Simulation summary

Compound & Symmetry & System & lab value & Method & Remark & Result \\
\hline
scandium indium selenide ScIn$_{2}$Se$_{4}$ & R$\bar{3}$m, #166 & - & - & rev-vdW-DF2 & - & theoretical density 5.06 g/cm3; decomposition energy (negative if stable) 91 meV per atom; DOS at the Fermi level 0.56 per eV per atom \\
Ac-Co-Al compound AcCo$_{2}$Al$_{9}$ & P6/mmm, #191 & (20$\bar{2}$1) facet, treated as non-magnetic & - & DFT (r2SCAN) & - & γ$_{surf}$ 1.31 J/m² \\
NdCuBi2 & P4/nmm & - & - & r2SCAN+rVV10 & - & formation energy -0.58 eV/atom \\
titanium fluoride Ti$_{7}$F$_{27}$ & P1, #1 & (010) facet & - & r2SCAN+U+rVV10 & may be polar & γ$_{surf}$ 0.30 J/m² \\
beryllium nickel telluride Be$_{32}$NiTe$_{32}$ & R3m, #160 & - & - & DFT (r2SCAN) & - & mean atomic volume 22.4 A^3/atom \\
ZnMo$_{6}$S$_{14}$Cl$_{10}$ & R3m, #160 & - & - & hybrid DFT (HSE06) & - & computed minimum direct band gap 3.02 eV \\
NaSn$_{6}$Ge$_{24}$MoTe$_{32}$(001) & Cm, #8 & - & - & r2SCAN+rVV10 & - & γ$_{surf}$ 0.37 J/m² \\
Ti2Ru4SnGe & I41/amd & - & - & hybrid DFT (HSE06) & - & computed band gap E$_{g}$ 0.72 eV \\
praseodymium actinium aluminum oxide PrAcAl$_{2}$O$_{6}$ & Fm$\bar{3}$m, #225 & - & - & hybrid DFT (HSE06) & 4f levels left out & computed minimum direct band gap 4.83 eV \\
barium iron nitride Ba$_{3}$Fe$_{3}$N$_{5}$ & P$\bar{1}$, #2 & (100) facet & - & DFT (r2SCAN) & on (100), next to Ba, Fe and N & H$_{2}$ dissociated-state energy with the fragments next to each other (r2SCAN meta-GGA) -0.80 eV \\
iridium tin silicide Ir$_{2}$SnSi$_{2}$ & I4/mmm, #139 & - & - & r2SCAN+rVV10 & - & formation energy -0.33 eV/atom \\
Ca3Sn2O7 & Cmc21 & (100) surface & - & DFT (r2SCAN) & - & E$_{vac}$ − E$_{VBM}$ 4.90 eV \\
potassium tantalum molybdenum telluride K$_{2}$TaMo$_{5}$Te$_{6}$ & Pm, #6 & (10$\bar{1}$) facet & - & DFT (r2SCAN) & - & γ$_{surf}$ 0.15 J/m² \\
zircon-type BiVO$_{4}$ & - & - & - & DFT (r2SCAN) & - & ε$_{elec}$ from r2SCAN 5.33 \\
Pd-Pt-In compound PdPtIn$_{2}$ & Fm$\bar{3}$m, #225 & - & - & DFT (r2SCAN) & - & total magnetic moment per atom 0.00 μB per atom \\
CaTiTeO6 & P21/c & (10-1) surface & - & DFT (r2SCAN) & - & E$_{vac}$ − E$_{VBM}$ 7.30 eV \\
cesium scandium sulfide Cs$_{2}$Sc$_{4}$S$_{5}$ & P$\bar{3}$m1, #164 & - & - & r2SCAN+rVV10 & the magnetic order is undecided & max. atomic moment 0.04 μB; μ_0M_s 0.02 T; spin polarization ratio at the Fermi energy (absolute value) 6 % \\
vanadium sulfide V$_{3}$S & P4$_{2}$/nbc, #133 & - & - & DFT (r2SCAN) & - & total magnetic moment per atom 0.00 μB per atom \\
(H$_{3}$O)$_{3}$(N$_{2}$O$_{5}$)(NO$_{3}$)$_{3}$ & P1, #1 & - & - & derived from HSE06, and from the study of self-trapping (r2SCAN+rVV10, with the carrier's self-interaction removed), with any spin-orbit correction & - & computed bandgap with any SOC correction, minus the depth of the hole polaron level 1.69 eV \\
Ca$_{6}$Zr$_{7}$Tc(BO$_{3}$)$_{14}$ & R$\bar{3}$, #148 & - & - & DFT (r2SCAN) & - & computed band gap E$_{g}$ 0.62 eV \\
YAlGeO$_{5}$ & Pbam, #55 & - & - & DFT (r2SCAN) & - & mean atomic volume 10.6 A^3/atom \\
KCu3Ni3Sc(P2O7)4 & P2 & - & - & HSEsol & - & computed minimum direct band gap 3.50 eV; theoretical density 4.03 g/cm3; decomposition energy (negative if stable) 43 meV per atom \\
Li4ZnTeO6 & Fddd & (001) surface & - & DFT (r2SCAN) & - & γ$_{surf}$ 0.63 J/m² \\
iridium molybdenum oxide Ir$_{2}$Mo$_{3}$O$_{12}$ & Ia$\bar{3}$d, #230 & - & - & r2SCAN+U & - & formation energy -1.52 eV/atom \\
rubidium mercury cadmium telluride Rb$_{2}$HgCd$_{2}$Te$_{4}$ & Ima2, #46 & - & - & r2SCAN+rVV10 & - & theoretical density 5.65 g/cm3; cohesive energy 2.41 eV/atom \\
Sr$_{5}$(PO$_{4}$)$_{3}$Cl & P6$_{3}$/m, #176 & - & - & r2SCAN+U ΔSCF, scaled to measurement & - & first 4f–5d transition energy of divalent europium in absorption 2.95 eV; photon energy of the Eu²⁺ 5d–4f luminescence 2.67 eV \\
Zn$_{2}$SiO$_{4}$ & I$\bar{4}$2d, #122 & - & Zn2SiO4 (willemite, R-3): band gap = 5.4 eV & hybrid DFT (HSE06) & - & computed band gap E$_{g}$ 4.73 eV \\
Zr32O9N27 & P31m & (11-20) surface & - & DFT (r2SCAN) & - & γ$_{surf}$ 1.93 J/m² \\
Zr2Ti6N8Te & Cmmm & - & - & DFT (r2SCAN) & - & total magnetic moment per atom 0.00 μB per atom \\
cesium protactinium arsenide CsPaAs$_{2}$ & R$\bar{3}$m, #166 & - & - & r2SCAN+rVV10 & - & mean atomic volume 32.8 A^3/atom \\
TlSrHfSbO$_{6}$ & F$\bar{4}$3m, #216 & - & - & DFT (r2SCAN) & - & energy of the next band above the CBM at the same k-point, relative to the CBM 1.87 eV; minimum splitting between the top two valence bands near the VBM 1.32 eV; m$_{h}$* along the lightest direction 1.02 m₀; hole effective mass in the heaviest direction 1.02 m₀; depth of the highest opposite-spin valence state below the valence band maximum 0.00 eV; splitting between the top two valence bands at the VBM 1.42 eV \\
Li4NiFeSc4O10 & C2/c, No. 15 & - & - & r2SCAN+U & - & theoretical density 4.05 g/cm3; decomposition energy (negative if stable) 24 meV per atom \\